Calculated properties

amorphous InGaZnO₄ with a low mass density of 5.53 g cm⁻³, O atom (bonded to 1 In, 1 Ga and 1 Zn; 3.43 Å from the defect) at interstitial H (charge -1; as H on metal; nearest metals Zn at 1.7 Å, Zn at 1.7 Å, Ga at 3.3 Å, Zn at 3.5 Å and In at 3.7 Å)
functional: DFT (r2SCAN)
remark: not checked against measurements; a learned potential made the glass; usually not the lowest form at this charge; without the cell's charged background, about 0.2 eV higher per unit of positive charge; with the core hole its sign may differ
initial-state O 1s binding-energy shift (relative to its element's mean in the defect-free film): -0.18 eV
initial-state O 1s binding-energy shift (relative to the same atom without the defect): 0.08 eV